[r²SCAN+U] lithium copper fluoride (Li2CuF4) [#91]: nearest-neighbour bond length d(Li–F) = 1.89 Å, nearest-neighbour bond length d(Cu–F) = 1.92 Å
[r2SCAN meta-GGA] Sc-Mg compound Sc2Mg [#164]: EFG Vzz (Sc) = 0.64 ×10²¹ V/m², EFG asymmetry parameter η at the Sc site = 0.00, Sc NQCC (absolute value) = 3.42 MHz, highest Sc NQR frequency = 0.733 MHz, EFG Vzz (Mg) = -1.67 ×10²¹ V/m², EFG asymmetry parameter η at the Mg site = 0.00